DFT results

Task: estimate the r2SCAN+rVV10 result for a C atom (bonded to H and 2 C, and to Ru of the surface; one of 2 alike) of intact adsorbed Mo(C6H6)2 on clean Ru(0001) (coverage 0.99 per nm²) (remark: partly dissociated, with a bond stretched by over 18%; at best metastable, as a reacted form is lower).
Answer: bond length C-H 1.10 Å, shortest bond length C-C 1.45 Å, longest bond length C-C 1.46 Å, bond length C-Ru (to the surface) 2.18 Å and height above the adsorbate-free surface's top heavy atom 2.2 Å

Task: estimate the harmonic transition-state theory on r2SCAN+rVV10//rev-vdW-DF2 result for the SiHF3* → SiF3* + H* step on ruthenium/silicon-terminated CsCl-type RuSi(110) (remark: the same calculation in rev-vdW-DF2 missed its lab check on barriers; a pose with a barely broken bond is lower; the path may rise further; it probably has a faster way to split; only an estimate, as no saddle converged).
Answer: log10 of the forward rate constant in s⁻¹ (200 °C) 11.6, log10 of the forward rate constant in s⁻¹ (300 °C) 11.7 and log10 of the forward rate constant in s⁻¹ (400 °C) 11.7

Task: estimate the r2SCAN+rVV10 result for the reaction Hf(NMe2)4 → Hf(NMe2)3* + NMe2* (Hf(NMe2)4 = tetrakis(dimethylamido)hafnium) at a full inhibitor layer of ethanethiol (bound by EtSH → C2H5S* + ½ H2; 6.1 per nm²) on bare W(110) (1.48 nm² cell) (remark: not checked against measurements; from a constrained structure, not a true saddle; the inhibitors move aside, over an unknown barrier).
Answer: transition-state energy (relative to the separated reactants) 3.15 eV, activation barrier (from the adsorbed state) 3.70 eV and shift of the transition-state energy by the inhibitor (inhibited less uninhibited surface, each at its best site) 6.73 eV

Q: What does HSE06 on r2SCAN+rVV10 geometries give for zinc-blende-type GaN alloyed with Mg and Ti at cation fractions of 4.17% and 4.17%, respectively (stress-free, one quasi-random Ga44Mg2Ti2N48 cell) (remark: this method missed its lab check)?
A: The calculated band gap (counting any defect levels) is 2.93 eV.

Q: What does optB88-vdW//r2SCAN+rVV10 give for the reaction [C4H9S]* + HfCp2Me2 → Me* + [C4H9S]Hf(C5H5)2Me (HfCp2Me2 = bis(cyclopentadienyl)dimethylhafnium) at a full inhibitor layer of butanethiol (bound by BuSH + OH* → C4H9S* + H2O; 3.3 per nm²) on non-crystalline HfO2 with 6.7 surface OH groups per square nanometer (1.19 nm² cell) (remark: not checked against measurements; an unconfirmed saddle; one patch of a glass that a learned potential made)?
A: The transition-state energy (relative to the separated reactants) is 0.29 eV and the activation barrier (from the adsorbed state) is 1.22 eV.

Q: What does r2SCAN-D4//PBE0-D3(BJ) give for the gas-phase reaction Hf(NHMe)(NMe2)3 → HfH(NMe2)3 + HN=CH2 (remark: not checked against measurements; the saddle lies below the separated products)?
A: The activation enthalpy at 298 K (one step) is 181.5 kJ/mol.

Task: estimate the RPBE on PBEsol geometries result for substitutional Ta (Al site) at the 1/2⟨110⟩ dislocation of edge character in Al (Fm-3m, no. 225) (Burgers vector 1/2⟨110⟩, line along ⟨112⟩, glide plane (111), one defect per 9.8 Å of line) (remark: the same calculation in r2SCAN missed its lab check; only the best place tried, as it's hardly bound or is repelled).
Answer: binding energy to the dislocation (positive if they attract) -0.04 eV

Q: What does r2SCAN+rVV10 give for a free-standing (110) slab of cubic (Fm-3m) ZrO2 with 8 cation layers (with 3 H2O taken up on each face per 36 Å² cell) (remark: not checked against measurements; the film left that phase as it relaxed, and what it became depends on the search; some molecules are loosely bound and turn easily; sensitive to the arrangement of H)?
A: The magnitude of the difference between its faces' vacuum levels is 0.00 eV.